Q: What does PBE give for Li₃Ag (Fm3̄m)?
A: The density of states within about 0.2 eV of the Fermi level is 0.393 states/eV per atom and the mean Fermi velocity is 7.296 10⁵ m/s.

Task: estimate the PET-MAD-S 1.6+D3(BJ) (machine-learned potential) result for Sr₂ZnTeO₆ (C2/m).
Answer: volume 12.5 Å³ per atom

Q: What does r2SCAN give for Li2BiAsF12 (P-1)?
A: The energy of formation is -2.47 eV per atom.

Q: What does WC give for PtCu2 (P-3m1)?
A: The density of states within about 0.2 eV of the Fermi level is 0.363 states/eV per atom and the mean Fermi velocity is 8.127 10⁵ m/s.